DFT results

compound; space group; method; magnetic moment per atom [Bohr magnetons per atom]
tetragonal Pd2CuBe3; P4/mmm; DFT-r2SCAN; 0.00